DFT results

Q: What does r2SCAN give for TaNb4Te4 (P-1)?
A: The magnetic moment is 0.00 Bohr magnetons per atom.

Q: What does r2SCAN give for Mg4CdIn (P4/mmm)?
A: The magnetic moment is 0.00 Bohr magnetons per atom.

Task: estimate the r2SCAN result for Ag3YCl6 (R-3).
Answer: magnetic moment 0.00 Bohr magnetons per atom

Task: estimate the r²SCAN+rVV10 result for K4S3Cl2 (Pmc2_1).
Answer: magnetic moment 0.00 Bohr magnetons per atom

Q: What does r2SCAN give for Th3CoAl3Si2 (P-62m)?
A: The magnetic moment is 0.11 Bohr magnetons per atom.

Task: estimate the r²SCAN+rVV10 result for ScCoSi2 (Cmcm).
Answer: magnetic moment 0.00 Bohr magnetons per atom

Q: What does r²SCAN+rVV10 give for Sr2NbN3 (C2/c)?
A: The magnetic moment is 0.00 Bohr magnetons per atom.

Task: estimate the HSE06 result for SrGeTeO6 (P312).
Answer: magnetic moment 0.00 Bohr magnetons per atom

Task: estimate the r²SCAN+rVV10 result for chromium(II) chloride (Pnnm).
Answer: magnetic moment 0.00 Bohr magnetons per atom

Q: What does r2SCAN give for RbCuTeO3 (P21/m)?
A: The magnetic moment is 0.00 Bohr magnetons per atom.

Task: estimate the r²SCAN+rVV10 result for Rb2KBi (P63/mmc).
Answer: magnetic moment 0.00 Bohr magnetons per atom

Q: What does HSE06 give for CdIn2Se4 (I-42m)?
A: The magnetic moment is 0.00 Bohr magnetons per atom.

Task: estimate the HSE06 result for indium sulfide (Cm).
Answer: magnetic moment 0.00 Bohr magnetons per atom

Q: What does r2SCAN give for Nd3InC (Pm-3m) (remark: 4f moments left out)?
A: The magnetic moment is 0.00 Bohr magnetons per atom.

Q: What does PBEsol give for potassium borohydride (F-43m)?
A: The magnetic moment is 0.00 Bohr magnetons per atom.

Task: estimate the r²SCAN+rVV10 result for CsTl2VO4 (I-42m).
Answer: magnetic moment 0.00 Bohr magnetons per atom

Task: estimate the r²SCAN+rVV10 result for RbAcSiSe4 (P2_1/m).
Answer: magnetic moment 0.00 Bohr magnetons per atom

Q: What does PBEsol give for Tl2LaICl4 (P4/mmm)?
A: The magnetic moment is 0.00 Bohr magnetons per atom.

Task: estimate the r2SCAN result for Ti2Nb3S2 (I4/mmm).
Answer: magnetic moment 0.00 Bohr magnetons per atom

Task: estimate the r²SCAN+rVV10 result for Cs2Zn3GaSb4 (C222).
Answer: magnetic moment 0.00 Bohr magnetons per atom

Q: What does r²SCAN+rVV10 give for TlInF6 (R-3)?
A: The magnetic moment is 0.00 Bohr magnetons per atom.

Task: estimate the r²SCAN+rVV10 result for Na2Tl2SiSe4 (C2/c).
Answer: magnetic moment 0.00 Bohr magnetons per atom

Task: estimate the r2SCAN result for Mo2Be2C3 (P6_3/mmc).
Answer: magnetic moment 0.00 Bohr magnetons per atom

Task: estimate the r²SCAN+rVV10 result for Cd3In (Pm-3m).
Answer: magnetic moment 0.00 Bohr magnetons per atom